* K2TlGaF6 (R-3), O substituting for F, 1 in 18: HSE06 calculated largest Eg near the Fermi energy 2.980 eV, calculated gap between the highest occupied and lowest unoccupied levels 2.006 eV, total spin magnetic moment of the cell 1 μ_B, maximum local spin moment 0.572 μ_B
* Ti2FeCoSb2 (I-42d), (110) surface, 4.1 Å film: PBEsol mean nearest-neighbor separation 2.209 Å, film thickness t from the outermost nuclear positions 2.569 Å, shortest interatomic distance d_min 1.993 Å
* MoWTa (Fmm2, #42), (100) facet, t_film = 7.9 Å: PBEsol electronic density of states near the Fermi level (within about 0.2 eV) 0.990 states/eV per atom
* Rh6Al2B (Fm-3m), (111) surface, 9.0 Å film: PBEsol (remark: doubtful) electronic density of states near the Fermi level (within about 0.2 eV) 0.697 states/eV per atom